Relaxed structures from a DFT study of La on Si's site near the interface of SiO2 on Si(001) (model 3)

They can include metastable forms and reference structures, such as a clean host or a free molecule. Learned potentials proposed many of the starting structures, and made any amorphous part.

A periodic cell (H6LaO69Si132, net moment 1 μB), relaxed in r2SCAN:
208
Lattice="10.8886 0 0 0 10.8886 0 0.5359 0.1607 30.0152" pbc="T T T"
O 2.657 8.126 0.31
O 8.341 2.843 0.404
Si 4.386 4.162 0.588
Si 3.788 9.283 0.63
Si 1.476 7.073 0.675
Si 1.326 1.346 0.762
Si 7.249 1.69 0.819
Si 7.424 7.438 0.77
Si 9.094 9.194 0.772
Si 9.494 3.881 0.89
Si 2.747 5.394 1.865
Si 5.518 8.235 1.941
Si 2.785 0.031 2.041
Si 8.313 5.604 2.011
Si 5.624 2.847 2.099
Si 10.885 8.266 2.064
Si 8.247 0.021 2.163
Si 0.054 2.648 2.226
Si 4.194 1.417 3.349
Si 4.168 6.778 3.252
Si 1.471 4.103 3.382
Si 6.951 4.227 3.413
Si 1.41 9.597 3.404
Si 6.786 9.586 3.422
Si 9.601 1.317 3.547
Si 9.652 6.849 3.461
Si 2.834 2.756 4.746
Si 5.513 5.516 4.747
Si 2.819 8.168 4.669
Si 5.497 0.073 4.79
Si 8.253 2.786 4.789
Si 0.13 5.465 4.776
Si 8.215 8.215 4.753
Si 0.101 10.883 4.868
Si 1.473 1.4 6.129
Si 6.886 1.419 6.128
Si 4.189 4.122 6.101
Si 9.648 4.109 6.129
Si 1.492 6.836 6.098
Si 6.878 6.855 6.12
Si 4.142 9.543 6.082
Si 9.586 9.532 6.149
Si 8.249 0.043 7.489
Si 10.995 2.742 7.496
Si 5.536 2.771 7.481
Si 2.835 5.476 7.477
Si 8.261 5.471 7.456
Si 5.517 8.216 7.474
Si 10.987 8.17 7.462
Si 2.809 10.902 7.471
Si 4.173 1.392 8.803
Si 1.481 4.099 8.829
Si 6.918 4.112 8.83
Si 4.189 6.837 8.846
Si 9.636 6.808 8.813
Si 1.442 9.541 8.82
Si 6.88 9.572 8.835
Si 9.625 1.382 8.854
Si 8.259 8.172 10.143
Si 5.518 0.063 10.178
Si 2.844 2.74 10.192
Si 8.262 2.751 10.209
Si 10.995 5.442 10.17
Si 5.568 5.467 10.191
Si 2.808 8.2 10.19
Si 10.988 10.891 10.197
Si 1.49 1.362 11.533
Si 1.475 6.783 11.52
Si 6.938 6.819 11.543
Si 9.602 9.508 11.512
Si 4.161 9.598 11.529
Si 6.859 1.413 11.557
Si 4.226 4.096 11.553
Si 9.652 4.099 11.555
Si 10.945 8.094 12.838
Si 5.548 8.224 12.811
Si 8.196 10.861 12.822
Si 11.028 2.716 12.87
Si 2.879 5.461 12.89
Si 8.299 5.455 12.928
Si 5.549 2.778 13
Si 2.826 10.928 12.956
Si 9.578 1.326 14.093
Si 1.419 9.434 14.138
Si 1.54 4.06 14.218
Si 4.246 6.898 14.2
Si 6.862 9.525 14.234
Si 9.654 6.786 14.323
Si 4.19 1.399 14.379
Si 6.955 4.159 14.357
Si 10.877 10.753 15.389
Si 2.802 8.18 15.54
Si 8.357 2.68 15.568
Si 11.086 5.385 15.593
Si 5.734 5.767 15.628
Si 8.252 8.2 15.595
Si 3.043 2.982 15.722
Si 5.554 10.872 15.672
O 1.081 0.851 16.113
Si 10.125 3.626 16.789
Si 4.2 4.628 16.847
Si 7.235 1.11 16.912
Si 1.777 6.555 16.889
Si 4.005 9.603 16.937
Si 9.389 9.743 16.879
Si 0.85 2.002 17.231
O 2.358 2.611 17.219
Si 6.903 7.135 17.181
O 3.001 5.603 17.421
O 8.337 10.888 17.42
H 3.101 10.546 17.652
O 4.97 3.954 18.108
O 6.655 1.894 18.215
H 9.815 3.996 18.182
O 1.063 7.191 18.202
O 9.97 8.962 18.193
Si 5.44 8.539 18.418
O 0.374 1.254 18.576
O 7.562 4.344 18.628
Si 6.285 3.35 18.816
Si 7.965 5.91 18.924
O 9.535 6.394 18.868
Si 10.582 7.643 18.92
O 6.048 9.854 19.22
O 4.943 7.516 19.607
Si 10.947 1.28 20.157
O 5.88 3.144 20.352
O 10.983 8.103 20.415
O 9.345 1.259 20.456
O 7.549 6.085 20.471
O 4.634 0.834 20.641
O 0.694 2.638 20.736
Si 5.673 10.488 20.677
O 0.658 10.773 20.745
O 3.276 3.04 20.893
Si 4.708 2.371 21.164
Si 4.745 7.723 21.216
O 7.019 0.197 21.324
Si 10.84 9.43 21.334
O 1.676 5.023 21.489
O 3.225 7.275 21.53
O 4.993 9.295 21.541
O 9.25 9.729 21.482
Si 8.595 0.322 21.558
Si 1.849 3.394 21.577
Si 7.128 5.956 22.02
O 5.795 6.879 22.116
Si 2.469 6.124 22.38
O 6.813 4.471 22.558
O 5.102 2.485 22.731
O 0.611 9.154 22.763
O 8.393 6.443 22.901
O 8.863 0.951 23.015
O 1.7 2.822 23.075
O 3.613 5.314 23.182
O 1.503 6.804 23.472
Si 6.11 3.433 23.583
H 2.125 3.266 23.817
Si 0.708 8.111 23.981
O 7.184 2.498 24.325
Si 8.105 1.18 24.421
Si 8.713 6.947 24.4
O 10.157 7.623 24.481
O 5.334 4.271 24.733
Si 3.991 5.167 24.749
O 7.593 8.065 24.662
O 7.199 10.759 24.764
O 1.423 8.859 25.195
O 2.72 4.328 25.338
O 4.209 6.633 25.393
O 9.245 1.469 25.532
O 8.659 5.73 25.476
Si 7.094 9.303 25.547
O 5.462 9.016 25.765
H 2.843 10.803 25.971
O 0.621 2.857 26.094
Si 4.574 7.825 26.44
Si 2.145 9.596 26.431
Si 10.07 2.308 26.634
Si 1.856 3.779 26.596
Si 8.779 5.194 27.001
O 3.226 8.518 27.004
O 7.744 9.502 26.965
O 9.218 3.629 27.055
O 5.29 2.056 27.16
O 4.781 4.679 27.444
O 1.341 5.079 27.398
O 2.819 2.907 27.539
O 1.05 10.022 27.547
O 7.351 5.344 27.723
O 5.416 7.18 27.674
O 9.871 6.087 27.836
O 10.33 1.272 27.859
Si 4.403 3.134 27.865
La 6.238 11.02 27.878
Si 5.839 5.692 28.138
Si 11.263 5.647 28.547
Si 11.02 10.871 28.567
O 1.165 6.82 29.342
O 9.94 9.863 29.252
O 4.775 10.089 29.282
H 7.714 7.319 29.353
O 7.289 1.119 29.539
O 4.53 3.18 29.507
O 10.924 4.478 29.616
O 1.013 0.494 29.821
O 5.708 5.51 29.763
H 2.526 2.508 29.947

A periodic cell (H6LaO69Si132, charge -1), relaxed in r2SCAN:
208
Lattice="10.8886 0 0 0 10.8886 0 0.5359 0.1607 30.0152" pbc="T T T"
O 2.706 8.112 0.232
O 8.345 2.794 0.283
O 8.344 8.3 0.421
H 2.248 2.689 0.584
Si 4.375 4.06 0.616
Si 3.867 9.237 0.581
Si 7.264 1.613 0.693
Si 1.547 7.063 0.69
Si 7.224 7.143 0.731
Si 9.439 9.425 0.832
Si 1.504 1.459 0.875
Si 9.488 3.805 0.85
Si 2.75 5.335 1.84
Si 5.668 2.745 2.039
Si 8.312 5.478 2.013
Si 5.485 8.148 1.953
Si 2.859 10.849 2.027
Si 8.264 0.055 2.137
Si 0.127 8.237 2.111
Si 10.887 2.584 2.229
Si 4.242 1.357 3.343
Si 4.153 6.708 3.276
Si 1.455 4.05 3.359
Si 6.959 4.122 3.419
Si 9.663 6.808 3.409
Si 6.831 9.524 3.361
Si 1.495 9.565 3.454
Si 9.587 1.279 3.596
Si 2.851 2.706 4.706
Si 0.13 5.425 4.746
Si 5.53 5.442 4.724
Si 2.852 8.111 4.699
Si 8.24 8.167 4.713
Si 8.258 2.738 4.822
Si 5.542 10.888 4.758
Si 0.126 10.846 4.859
Si 1.496 1.365 6.12
Si 6.897 1.352 6.134
Si 4.196 4.065 6.089
Si 9.661 4.077 6.129
Si 1.492 6.785 6.095
Si 6.897 6.805 6.089
Si 4.184 9.494 6.083
Si 9.609 9.479 6.131
Si 8.273 5.437 7.443
Si 5.541 2.715 7.467
Si 11.015 2.708 7.482
Si 2.846 5.426 7.46
Si 10.996 8.123 7.453
Si 5.55 8.164 7.461
Si 2.832 10.86 7.45
Si 8.273 10.876 7.477
Si 4.184 1.347 8.801
Si 9.642 1.342 8.839
Si 1.494 4.06 8.825
Si 6.926 4.069 8.812
Si 4.203 6.794 8.829
Si 9.645 6.768 8.81
Si 1.459 9.501 8.803
Si 6.901 9.524 8.829
Si 8.274 8.132 10.138
Si 2.855 2.7 10.181
Si 8.274 2.712 10.192
Si 5.579 5.426 10.174
Si 11.008 5.405 10.163
Si 2.824 8.16 10.173
Si 5.535 10.908 10.167
Si 11.006 10.854 10.18
Si 1.501 1.327 11.523
Si 6.87 1.377 11.549
Si 4.233 4.06 11.539
Si 9.661 4.062 11.544
Si 1.485 6.752 11.514
Si 6.946 6.782 11.531
Si 9.614 9.477 11.498
Si 4.173 9.56 11.52
Si 10.952 8.069 12.827
Si 5.562 8.192 12.802
Si 8.212 10.829 12.814
Si 11.04 2.683 12.859
Si 2.891 5.425 12.88
Si 8.307 5.422 12.916
Si 2.837 10.896 12.946
Si 5.552 2.746 12.987
Si 9.594 1.295 14.086
Si 1.418 9.415 14.129
Si 1.548 4.028 14.213
Si 4.262 6.863 14.188
Si 6.871 9.5 14.23
Si 6.957 4.129 14.343
Si 9.657 6.762 14.312
Si 4.19 1.376 14.375
Si 10.877 10.724 15.398
Si 8.359 2.65 15.546
Si 2.806 8.148 15.508
Si 11.09 5.362 15.576
Si 5.743 5.731 15.627
Si 8.248 8.165 15.597
Si 3.032 2.946 15.736
Si 5.564 10.858 15.663
O 1.053 0.802 16.186
Si 10.111 3.615 16.77
Si 4.205 4.594 16.844
Si 7.244 1.099 16.913
Si 1.788 6.529 16.864
Si 3.994 9.587 16.892
Si 9.38 9.714 16.874
O 2.334 2.588 17.232
Si 6.9 7.11 17.192
Si 0.819 1.991 17.261
O 3.006 5.575 17.408
O 8.337 10.867 17.421
H 3.091 10.524 17.616
O 4.984 3.94 18.112
O 6.7 1.913 18.217
H 9.766 3.991 18.152
O 1.078 7.182 18.172
O 9.979 8.95 18.192
Si 5.404 8.516 18.37
O 11.19 1.314 18.63
O 7.559 4.379 18.718
Si 6.301 3.355 18.833
O 9.555 6.377 18.841
Si 10.601 7.624 18.9
Si 7.977 5.943 18.986
O 6.002 9.828 19.183
O 4.866 7.475 19.526
Si 10.93 1.25 20.221
O 5.892 3.142 20.364
O 11.007 8.053 20.4
O 9.347 1.224 20.609
O 7.667 6.184 20.556
O 4.651 0.833 20.664
Si 5.636 10.441 20.653
O 0.663 10.716 20.707
O 0.719 2.563 20.846
O 3.302 3.027 20.957
Si 4.641 7.683 21.132
Si 4.744 2.363 21.197
Si 10.864 9.376 21.321
O 7.012 10.98 21.278
O 4.859 9.258 21.438
O 3.131 7.216 21.46
O 9.273 9.649 21.488
Si 8.564 0.21 21.626
O 1.646 4.95 21.583
Si 1.876 3.332 21.665
O 5.675 6.815 22.013
Si 7.098 6.049 22.068
Si 2.455 6.09 22.406
O 6.915 4.518 22.563
O 5.196 2.502 22.746
O 0.672 9.123 22.734
O 8.731 0.725 23.137
O 8.128 6.734 23.094
O 1.788 2.748 23.163
O 3.65 5.338 23.19
O 1.519 6.781 23.513
Si 6.204 3.471 23.58
H 2.169 3.233 23.902
Si 0.726 8.106 23.98
O 7.266 2.538 24.343
O 10.165 7.653 24.447
Si 8.131 1.19 24.558
Si 8.661 7.117 24.577
Si 6.602 9.343 24.598
O 5.413 4.314 24.714
Si 4.078 5.218 24.746
O 7.764 8.266 25.238
O 1.448 8.867 25.181
O 7.29 10.884 25.29
O 2.817 4.416 25.383
O 4.347 6.684 25.373
O 9.399 1.574 25.479
O 8.696 5.788 25.518
H 3.074 10.693 25.813
O 0.694 3.012 26.012
O 5.517 9.077 25.984
Si 2.263 9.598 26.359
Si 4.624 7.822 26.511
Si 10.182 2.424 26.59
Si 1.912 3.888 26.613
O 9.282 3.685 27.049
Si 8.805 5.232 27.029
O 3.22 8.454 27.014
O 5.179 1.891 27.168
O 4.851 4.57 27.427
O 1.362 5.172 27.414
O 1.225 10.206 27.434
O 2.798 2.962 27.577
O 7.361 5.298 27.725
O 5.394 7.1 27.744
La 6.288 10.936 27.695
O 10.494 1.415 27.813
Si 4.396 3.055 27.881
O 9.869 6.124 27.902
Si 5.85 5.609 28.165
Si 11.39 0.265 28.515
Si 11.272 5.674 28.592
O 4.966 9.984 29.233
O 7.363 1.035 29.376
O 1.156 6.84 29.396
H 7.424 6.942 29.374
O 10.44 10.222 29.422
O 1.594 0.955 29.468
O 4.595 3.073 29.498
O 10.96 4.458 29.615
O 5.693 5.403 29.777

A periodic cell (H6LaO69Si132, charge -1), relaxed in r2SCAN:
208
Lattice="10.8886 0 0 0 10.8886 0 0.5359 0.1607 30.0152" pbc="T T T"
H 2.029 2.348 0.001
O 2.683 8.094 0.31
O 8.353 2.826 0.4
Si 4.402 4.143 0.619
Si 1.501 7.048 0.708
Si 3.807 9.255 0.654
Si 1.35 1.332 0.803
Si 7.456 7.423 0.805
Si 9.128 9.178 0.817
Si 7.268 1.671 0.854
Si 9.506 3.853 0.912
Si 2.76 5.368 1.87
Si 8.342 5.58 2.024
Si 5.537 8.216 1.952
Si 5.651 2.83 2.103
Si 10.917 8.238 2.078
Si 2.808 10.888 2.055
Si 8.264 0.012 2.17
Si 0.056 2.623 2.248
Si 4.191 6.75 3.269
Si 4.216 1.399 3.361
Si 1.489 4.075 3.396
Si 6.975 4.204 3.435
Si 1.432 9.572 3.433
Si 6.808 9.568 3.434
Si 9.678 6.825 3.478
Si 9.621 1.281 3.582
Si 2.843 8.141 4.673
Si 5.518 0.051 4.796
Si 2.856 2.73 4.751
Si 8.275 2.76 4.796
Si 0.153 5.439 4.786
Si 5.537 5.488 4.755
Si 8.235 8.193 4.755
Si 0.127 10.859 4.885
Si 1.498 1.378 6.146
Si 6.905 1.397 6.14
Si 4.209 4.096 6.113
Si 9.668 4.083 6.141
Si 1.515 6.813 6.11
Si 6.899 6.834 6.13
Si 4.163 9.52 6.092
Si 9.607 9.505 6.162
Si 5.555 2.746 7.488
Si 11.017 2.719 7.503
Si 8.28 5.448 7.459
Si 2.857 5.452 7.482
Si 11.005 8.145 7.468
Si 5.541 8.194 7.479
Si 2.832 10.879 7.478
Si 8.269 10.907 7.493
Si 4.195 1.367 8.815
Si 1.501 4.076 8.839
Si 6.938 4.089 8.837
Si 9.656 6.782 8.822
Si 1.462 9.518 8.827
Si 6.901 9.55 8.844
Si 9.645 1.358 8.862
Si 4.211 6.815 8.853
Si 8.28 8.148 10.148
Si 2.864 2.716 10.197
Si 8.283 2.728 10.213
Si 5.589 5.444 10.196
Si 11.015 5.418 10.177
Si 2.829 8.177 10.193
Si 5.54 10.927 10.186
Si 11.008 10.868 10.203
Si 1.51 1.339 11.54
Si 1.495 6.761 11.527
Si 6.957 6.797 11.549
Si 9.622 9.485 11.519
Si 4.181 9.575 11.536
Si 6.88 1.39 11.565
Si 4.245 4.072 11.559
Si 9.671 4.075 11.562
Si 10.965 8.071 12.845
Si 5.567 8.201 12.817
Si 8.217 10.838 12.829
Si 11.048 2.693 12.876
Si 2.899 5.439 12.895
Si 8.318 5.432 12.934
Si 5.568 2.755 13.005
Si 2.845 10.905 12.962
Si 9.599 1.303 14.103
Si 1.437 9.413 14.146
Si 1.56 4.038 14.225
Si 4.265 6.876 14.207
Si 6.88 9.502 14.242
Si 9.672 6.763 14.33
Si 4.209 1.377 14.386
Si 6.973 4.137 14.363
Si 10.896 10.73 15.399
Si 2.82 8.157 15.548
Si 8.374 2.656 15.575
Si 11.105 5.363 15.599
Si 5.752 5.744 15.636
Si 8.269 8.176 15.603
Si 3.062 2.96 15.728
Si 5.574 10.85 15.68
O 1.099 0.821 16.135
Si 10.143 3.604 16.795
Si 7.254 1.088 16.92
Si 4.218 4.605 16.853
Si 1.795 6.532 16.895
Si 4.025 9.579 16.945
Si 9.405 9.721 16.885
Si 0.869 1.982 17.24
O 2.376 2.59 17.227
Si 6.92 7.112 17.191
O 3.019 5.58 17.433
O 8.354 10.866 17.433
H 3.126 10.52 17.669
O 4.986 3.932 18.118
O 6.674 1.872 18.226
H 9.832 3.973 18.188
O 1.081 7.167 18.213
O 9.987 8.941 18.203
Si 5.456 8.513 18.428
O 0.397 1.246 18.594
O 7.578 4.322 18.647
Si 6.301 3.327 18.825
Si 7.981 5.89 18.937
O 9.552 6.373 18.884
Si 10.6 7.622 18.928
O 6.065 9.827 19.235
O 4.957 7.493 19.622
Si 10.965 1.262 20.172
O 5.893 3.12 20.361
O 11.001 8.084 20.423
O 9.362 1.236 20.466
O 7.57 6.064 20.487
O 4.652 0.808 20.657
Si 5.692 10.462 20.69
O 0.707 2.615 20.766
O 0.676 10.752 20.755
O 3.29 3.012 20.911
Si 4.725 2.347 21.179
Si 4.762 7.698 21.231
O 7.038 0.172 21.335
Si 10.86 9.408 21.345
O 1.694 4.999 21.512
O 3.243 7.249 21.55
O 9.271 9.708 21.497
Si 8.614 0.301 21.571
Si 1.866 3.37 21.603
O 5.009 9.271 21.555
Si 7.147 5.934 22.037
O 5.812 6.854 22.129
Si 2.487 6.101 22.405
O 6.83 4.447 22.569
O 5.121 2.462 22.744
O 0.638 9.133 22.77
O 8.408 6.422 22.921
O 8.882 0.938 23.023
O 1.723 2.8 23.101
O 3.628 5.29 23.206
O 1.515 6.784 23.489
Si 6.128 3.411 23.598
H 2.131 3.251 23.849
Si 0.726 8.096 23.997
O 7.204 2.475 24.335
Si 8.126 1.157 24.435
Si 8.728 6.93 24.422
O 10.169 7.618 24.485
O 5.353 4.25 24.745
O 7.603 8.042 24.681
Si 4.007 5.142 24.776
O 7.22 10.733 24.757
O 1.441 8.846 25.206
O 2.735 4.301 25.357
O 4.224 6.613 25.407
O 9.27 1.45 25.536
O 8.69 5.713 25.494
Si 7.105 9.287 25.562
O 5.475 8.994 25.773
H 2.865 10.781 25.985
O 0.64 2.834 26.116
Si 4.591 7.805 26.458
Si 2.162 9.579 26.451
Si 1.875 3.755 26.626
Si 10.087 2.284 26.653
Si 8.801 5.173 27.023
O 3.238 8.493 27.013
O 7.764 9.492 26.972
O 9.23 3.604 27.06
O 5.304 2.03 27.171
O 1.358 5.06 27.416
O 4.802 4.656 27.452
O 2.841 2.885 27.562
O 1.063 10.007 27.555
O 7.366 5.327 27.727
O 5.436 7.157 27.684
O 10.338 1.242 27.87
Si 4.428 3.111 27.888
O 9.895 6.058 27.856
La 6.261 11.003 27.93
Si 5.855 5.669 28.159
Si 11.284 5.62 28.58
Si 11.044 10.854 28.595
O 9.979 9.845 29.287
O 4.786 10.058 29.296
O 1.183 6.793 29.368
H 7.752 7.302 29.386
O 4.564 3.161 29.522
O 7.31 1.105 29.56
O 10.946 4.441 29.631
O 1.06 0.503 29.813
O 5.724 5.489 29.776

A periodic cell (H6LaO69Si132, charge -1), relaxed in r2SCAN:
208
Lattice="10.8886 0 0 0 10.8886 0 0.5359 0.1607 30.0152" pbc="T T T"
O 2.735 8.187 0.248
Si 6.968 2.195 0.28
O 8.42 2.969 0.331
Si 4.335 4.178 0.643
Si 1.569 7.11 0.625
Si 1.274 1.314 0.732
Si 3.893 9.287 0.676
O 7.339 0.588 0.802
Si 7.41 7.377 0.816
Si 9.128 9.056 0.791
Si 9.542 3.956 0.943
Si 2.733 5.431 1.855
Si 2.807 0.052 1.986
Si 0.057 8.22 2.025
Si 5.523 8.191 2.01
Si 8.188 10.769 2.05
Si 5.628 2.92 2.111
Si 8.322 5.602 2.073
Si 0.052 2.646 2.219
Si 4.204 1.444 3.319
Si 4.143 6.764 3.295
Si 9.493 1.314 3.435
Si 1.468 4.109 3.375
Si 1.408 9.624 3.367
Si 6.931 4.258 3.461
Si 9.679 6.865 3.473
Si 6.779 9.557 3.464
Si 2.836 2.76 4.722
Si 2.796 8.192 4.654
Si 5.479 0.082 4.771
Si 8.227 2.781 4.761
Si 0.129 5.459 4.775
Si 5.497 5.525 4.779
Si 8.234 8.216 4.768
Si 10.918 10.903 4.775
Si 1.424 1.408 6.073
Si 6.87 1.421 6.119
Si 4.174 4.117 6.111
Si 9.627 4.1 6.112
Si 1.482 6.847 6.092
Si 6.866 6.87 6.131
Si 4.121 9.559 6.073
Si 9.588 9.552 6.144
Si 8.242 5.467 7.441
Si 2.764 10.916 7.432
Si 8.236 0.051 7.475
Si 10.979 2.745 7.474
Si 5.522 2.767 7.476
Si 2.823 5.484 7.467
Si 5.504 8.238 7.467
Si 10.975 8.179 7.45
Si 4.141 1.393 8.783
Si 9.61 1.391 8.844
Si 1.461 4.106 8.815
Si 6.902 4.113 8.825
Si 4.178 6.847 8.837
Si 9.617 6.811 8.797
Si 1.427 9.55 8.81
Si 6.865 9.587 8.831
Si 8.241 8.176 10.128
Si 5.492 0.071 10.163
Si 2.824 2.748 10.175
Si 8.247 2.756 10.201
Si 10.976 5.447 10.155
Si 5.553 5.473 10.18
Si 2.795 8.208 10.177
Si 10.97 10.897 10.185
Si 1.473 1.369 11.522
Si 6.836 1.419 11.547
Si 4.206 4.101 11.541
Si 9.636 4.105 11.547
Si 1.457 6.79 11.508
Si 6.922 6.825 11.534
Si 9.584 9.512 11.501
Si 4.146 9.603 11.522
Si 10.927 8.098 12.828
Si 5.533 8.229 12.804
Si 8.175 10.864 12.81
Si 11.012 2.721 12.861
Si 2.86 5.467 12.879
Si 8.282 5.461 12.92
Si 2.808 10.934 12.946
Si 5.528 2.783 12.99
Si 9.56 1.328 14.083
Si 1.4 9.44 14.13
Si 1.524 4.065 14.211
Si 4.23 6.902 14.192
Si 6.846 9.529 14.231
Si 6.936 4.163 14.347
Si 9.636 6.791 14.317
Si 4.171 1.404 14.374
Si 10.856 10.755 15.384
Si 2.784 8.184 15.531
Si 8.338 2.682 15.557
Si 11.069 5.389 15.586
Si 5.716 5.768 15.622
Si 8.234 8.202 15.596
Si 3.022 2.984 15.719
Si 5.537 10.877 15.669
O 1.057 0.851 16.117
Si 10.104 3.63 16.782
Si 4.181 4.631 16.84
Si 7.219 1.116 16.907
Si 1.759 6.559 16.881
Si 3.988 9.603 16.932
Si 9.37 9.747 16.879
Si 0.827 2.004 17.231
O 2.334 2.614 17.218
Si 6.886 7.132 17.183
O 2.983 5.607 17.418
O 8.319 10.894 17.421
H 3.087 10.543 17.655
O 4.953 3.962 18.105
O 6.643 1.905 18.212
H 9.787 4.001 18.173
O 1.047 7.199 18.197
O 9.954 8.972 18.2
Si 5.416 8.528 18.414
O 0.351 1.258 18.579
O 7.542 4.355 18.653
Si 6.266 3.357 18.815
Si 7.95 5.922 18.94
O 9.522 6.403 18.875
Si 10.571 7.652 18.921
O 6.034 9.835 19.224
O 4.912 7.505 19.605
Si 10.932 1.27 20.161
O 5.852 3.145 20.348
O 10.981 8.104 20.418
O 9.332 1.236 20.471
O 7.556 6.104 20.494
O 4.634 0.82 20.644
O 0.674 2.627 20.745
Si 5.664 10.466 20.682
O 0.656 10.766 20.746
O 3.257 3.013 20.926
Si 4.7 2.356 21.171
Si 4.715 7.706 21.215
O 7.015 0.156 21.333
Si 10.851 9.422 21.351
O 1.652 5.007 21.494
O 3.196 7.258 21.535
O 4.969 9.277 21.541
O 9.262 9.715 21.518
Si 8.588 0.3 21.581
Si 1.825 3.379 21.595
Si 7.114 5.963 22.04
O 5.756 6.852 22.114
Si 2.444 6.107 22.39
O 6.83 4.463 22.559
O 5.124 2.463 22.728
O 0.647 9.149 22.769
O 8.337 6.494 22.946
O 8.841 0.944 23.031
O 1.657 2.817 23.093
O 3.584 5.286 23.184
O 1.481 6.787 23.484
Si 6.124 3.421 23.58
H 2.073 3.262 23.842
Si 0.712 8.11 24
O 7.189 2.494 24.345
Si 8.088 1.157 24.447
Si 8.697 6.975 24.448
O 10.144 7.656 24.474
O 5.325 4.251 24.715
Si 3.965 5.119 24.749
O 7.598 8.08 24.79
O 7.177 10.742 24.767
O 1.434 8.834 25.223
O 2.71 4.25 25.328
O 4.147 6.568 25.426
O 9.253 1.443 25.539
O 8.702 5.72 25.482
Si 7.01 9.334 25.618
O 5.418 8.935 25.781
H 2.857 10.748 26.047
O 0.693 2.724 26.188
Si 4.556 7.749 26.482
Si 2.153 9.543 26.489
Si 1.97 3.629 26.638
Si 10.094 2.251 26.657
O 9.282 3.604 27.042
Si 8.882 5.184 27.006
O 7.701 9.558 27.018
O 3.206 8.438 27.061
O 3.02 2.708 27.415
O 5.031 4.425 27.438
O 5.457 1.742 27.53
O 1.516 4.894 27.526
O 1.029 9.977 27.584
O 10.059 6.043 27.75
O 5.409 7.024 27.657
O 7.492 5.383 27.788
O 10.236 1.185 27.89
Si 4.542 2.942 27.978
Si 5.93 5.571 28.148
La 6.825 0.187 28.433
Si 0.524 5.635 28.555
Si 10.967 10.791 28.605
O 1.318 6.869 29.241
O 9.843 9.794 29.242
H 7.677 7.266 29.401
O 5.106 10.064 29.396
O 4.365 3.203 29.594
O 11.025 4.61 29.73
H 2.352 2.418 29.772
O 5.737 5.437 29.764
O 0.9 0.4 29.898
